Calculated properties

Sn incorporated on the P sublattice (next to 4 In) in As3 Ga4 In3 P4 (space group R3m) (1 in 12) was studied in MACE-MPA-0 (machine-learned potential), where its energy of substitution equals 1.27 eV.
Zr substituting for Ta (3-fold site) in Ta2NbN3 (space group P-6) (1 in 12) was studied in GGA-PBEsol, where its energy of substitution equals -0.83 eV.
Mg incorporated on the Sb sublattice in As2 Bi1 Sb1 (space group R3m) (1 in 7) was studied in r2SCAN+D3(BJ), where its energy of substitution equals -0.82 eV.
Within GGA-PBEsol, Ni incorporated on the Al sublattice in Al1 Pd2 Y1 (space group P63/mmc) (1 in 8) (remark: doubtful) is found to have an energy of substitution of 1.52 eV.
Ge incorporated on the P sublattice (site 3 of 3) in As3 Ga1 In5 P3 (space group Pmm2) (1 in 6) was studied in GGA-PBEsol (remark: doubtful), where its energy of substitution equals 1.19 eV.
Within vdW-DF3-opt1, Sb substituting for Se (site 6 of 6) in HfZrPtSe6 (space group P3m1) (1 in 24) (remark: doubtful: it includes the strain energy of another functional's geometry) is found to have an energy of substitution of 0.66 eV.
Within GGA-PBEsol, vanadium incorporated on the Mn sublattice in Ir7 Mn1 (space group I4/mmm) (1 in 4) is found to have an energy of substitution of -1.40 eV.
Within DFT-LDA, As incorporated on the P sublattice in Fe2 Ge1 P1 Y1 (space group I4mm) (1 in 5) (remark: doubtful: it includes the strain energy of another functional's geometry) is found to have an energy of substitution of 1.15 eV.
Te incorporated on the S sublattice (6-fold site) in ikunolite (Bi4S3) (space group R-3m) (1 in 12) was studied in vdW-DF2 (remark: doubtful: it includes the strain energy of another functional's geometry), where its energy of substitution equals 1.12 eV.
Zn incorporated on the Sn sublattice (next to 3 Cu and 3 Ni) in Au1 Cu1 Ni2 Sn4 (space group P-3m1) (1 in 16) was studied in r2SCAN+SOC (remark: doubtful: it includes the strain energy of another functional's geometry), where its energy of substitution equals 0.61 eV.
Within GGA-PBEsol, Au incorporated on the Co sublattice in Al9 Co1 Mo1 Ru1 (space group R3) (1 in 4) is found to have an energy of substitution of -0.07 eV.
Sn incorporated on the Al sublattice (next to 6 Al and 6 Ga) in Al3 Ga2 (space group R-3m) (1 in 21) was studied in GGA-PBEsol, where its energy of substitution equals 0.46 eV.
Within r2SCAN meta-GGA, Te incorporated on the Hf sublattice in c-Hf3N4 (1 in 24) is found to have an energy of substitution of 8.76 eV.
Al incorporated on the Ga sublattice in As4 Ga1 In3 (space group Amm2) (1 in 4) was studied in r2SCAN meta-GGA, where its energy of substitution equals -0.38 eV.
Cd incorporated on the Sn sublattice in Co1 Sn2 Y6 (space group P31m) (1 in 6) was studied in r2SCAN meta-GGA, where its energy of substitution equals 1.29 eV.
Ge incorporated on the Ga sublattice (next to 2 As and 2 P) in Al4 As6 Ga3 P1 (space group Cm) (1 in 6) was studied in GGA-PBEsol, where its energy of substitution equals 1.32 eV.